DFT results

Within HSE03, Pb substituting for Bi (site 3 of 4) in a sheet of SnGeBi4Se8 (12.5% Pb) is found to have a calculated widest band gap in the vicinity of the Fermi level of 0.285 eV, a calculated energy separation between the highest filled and lowest empty states of 0.000 eV, a M_tot per cell of 1 Bohr magnetons and a largest atomic spin magnetic moment of 0.129 Bohr magnetons.
Ta2O5 [#65] was studied in DFT-r2SCAN, where its calculated band-gap energy equals 2.6 eV. In experiments on Ta2O5 (phase not stated), the band gap is 3.9 eV.
A two-dimensional crystal of GeSb2S2Te2 was studied in DFT-PBEsol (remark: doubtful), where its E_vac − E_CBM equals 4.6 eV.
a Ga5As4Sb(11-20) slab [#160] (d_slab = 4.1 Å) was studied in AM05, where its calculated minimum direct band gap equals 1.763 eV.
a Mn2PAs(010) slab [#26] (d_slab = 5.9 Å) was studied in DFT-PBEsol, where its surface energy per unit area equals 2.2 J m⁻².
Neutral interstitial C (C_i) in CsCl-type SiRu [#221] (simulation box of 32 atoms) was studied in DFT-r2SCAN (remark: doubtful), where its density of states within about 0.4 eV of the Fermi energy equals 0.261 states/eV per atom.
Within DFT-r2SCAN, a neutral O interstitial in Au4Al5Zn3 [P-42m] (24-atom cell) is found to have a density of states within about 0.4 eV of the Fermi energy of 0.306 states/eV per atom.
A slab model of the (110) surface of PdHg (ca. 11 Å thick, outermost mercury exchanged for iron) was studied in DFT-PBE, where its magnetic moment equals 0.7 μB/atom.
Within WC, Pd3Au2CuSn6 [#164] is found to have a density of states within about 0.4 eV of the Fermi energy of 0.405 states/eV per atom.
Within PBE+D3, As at the Se position (As_Se) (site 2 of 4) in Cd2SSe [#6] (1 out of 8) (remark: doubtful: it includes the strain energy of another functional's geometry) is found to have a ΔE_sub of 2.1 eV.
Within DFT-PBE, Hf substituting for Zr in CaZrO3 [P3m1] (under +2% of biaxial strain in the (0001) plane (on the ordered crystal's own axes), 1 in 6) (remark: doubtful: it includes the strain energy of another functional's geometry) is found to have a ΔE_sub of -0.1 eV.
Within DFT (LDA), Ge at the Si position (Ge_Si) (site 4 of 4) in TiTaSi4 [#38] (x_Ge = 5%) is found to have a density of states within about 0.4 eV of the Fermi energy of 0.430 states/eV per atom.